| compound | symmetry | system | method | quadrupole coupling eQVzz/h of ²⁷Al [MHz] | net spin on the atom (in its Voronoi cell) [electrons] |
|---|---|---|---|---|---|
| wurtzite AlN | P63mc | Ge on N's site, charge 0, spin 1/2, about C1 symmetry, nucleus: Al with 3 N at 1.88 to 1.89 Å and 1 Ge at 2.26 Å, 2.26 Å from the atom with the most spin | PBEsol on HSE06 geometries | 3.29 | 0.009 |
| α-aluminium oxide | No. 167 | point defect $\mathrm{N_{i}}$, charge 0, spin 1/2, about C1 symmetry, nucleus: Al with 6 O at 1.72 to 1.98 Å, 2.51 Å from the atom with the most spin | PBEsol on HSE06 geometries | -15.4 | 0.005 |
| diamond cubic silicon | - | ($\mathrm{Al_{Si}}$–$\mathrm{Cr_{i}}$) defect complex, charge 0, spin 5/2, about C3v symmetry, nucleus: Al with 4 Si at 2.36 to 2.49 Å and 1 Cr at 2.51 Å, part of the defect, 2.51 Å from the atom with the most spin | r2SCAN on HSE06 geometries | -12.0 | 0.090 |